DFT-r2SCAN run on AgCu2AsS4 (I-42m), (001) surface (remark: may be polar) finished: surface energy = 0.57 J/m2
DFT-r2SCAN run on Sc3GdO6 (Ia-3) (remark: the magnetic order is undecided) finished: largest atomic moment = 6.83 μB, magnetisation = 0.64 T, lead of parallel spins over the best other order = 0.0 meV per magnetic atom